Q: What does r2SCAN+rVV10 with HSE06 band edges give for Pnma Pt2Ge3(001) on Fm-3m CdO(100) (remark: this method failed a lab check: a barrier's change between two metals on one substrate)?
A: The Ec − EF at the interface is -1.30 eV and the EF − Ev at the interface is 2.18 eV.

Q: What does r2SCAN+rVV10 give for Pnnm CuSe2(101) on Fm-3m TbTe(100)?
A: The interfacial work of separation is 2.04 J m⁻², the minimum atom–atom distance between film and substrate is 2.76 Å and the work function difference (CuSe2 minus TbTe) is 1.85 eV.

Q: What does r2SCAN with HSE06 band edges give for Ni2In on InAlAs2(001) (remark: this method failed its lab check)?
A: The Ec − EF at the interface is 0.74 eV and the EF − Ev at the interface is 0.62 eV.

Task: estimate the r2SCAN with HSE06 band edges result for Sc3Si5 on CdSe(000-1) (remark: this method failed a lab check: a barrier's change between two contacts on one III–V crystal; this method failed a lab check: a barrier's change between two nitrides or other such compounds on Si or Ge).
Answer: Ec − EF at the interface -0.35 eV and EF − Ev at the interface 1.77 eV

Q: What does DFT-HSE06 give for the CuInTe2(110) [I-42d]/CdSnAs2(110) [I-42d] heterointerface (remark: not checked against measurements)?
A: The valence-band edge of CuInTe2 above that of CdSnAs2 is 0.18 eV and the conduction-band edge of CuInTe2 above that of CdSnAs2 is 0.82 eV.

Task: estimate the r2SCAN with HSE06 band edges result for the Sc3Si5–AlAs(001) interface (remark: this method failed a lab check: a barrier's change between two contacts on one III–V crystal; this method failed a lab check: a barrier's change between two nitrides or other such compounds on Si or Ge).
Answer: Ec − EF at the interface 0.72 eV and EF − Ev at the interface 1.27 eV

Q: What does r2SCAN+rVV10 give for WO3(001) [P4/nmm] covered by HfB12(100) [Fm-3m] (remark: this method failed a lab check: work of separation)?
A: The interfacial work of separation is 1.48 J m⁻².

Task: estimate the r2SCAN+rVV10 with HSE06 band edges result for the InGaZnO4(11-20) [R3m]/Mg3Sb2(10-11) [P-3m1] heterointerface.
Answer: valence-band edge of InGaZnO4 above that of Mg3Sb2 -3.02 eV and conduction-band edge of InGaZnO4 above that of Mg3Sb2 -0.55 eV